Simulation summary

monoclinic Pb₄Cd₃S₅Te₂ (space group Cm) by PET-MAD-S 1.6 (machine-learned potential) => E_f -0.6 eV atom⁻¹
AuSb (space group R-3m) by SevenNet-0 (machine-learned potential) => E_f -0.1 eV atom⁻¹
Fe4Co3 (space group I4/mmm) by DFT (r2SCAN) => E_f -0.2 eV atom⁻¹
tetragonal ScFeAl₂ (space group P4/mmm) by rMS-RPBEl (remark: doubtful: it includes the strain energy of another functional's geometry) => E_f -0.3 eV atom⁻¹
monoclinic Be₂Zn₅Hg₃Te₁₀ (space group Pm) by DFT (r2SCAN) => E_f -0.4 eV atom⁻¹
trigonal BaGa₂Ge₂ (space group P3̄m1) by DFT (r2SCAN) => E_f -0.4 eV atom⁻¹
trigonal Nb₄Ga₂BC (space group P3̄1m) by SevenNet-l3i5 (machine-learned potential) => E_f -0.5 eV atom⁻¹
rhombohedral BaCa₆ (space group R3̄) by AM05 => E_f 0.0 eV atom⁻¹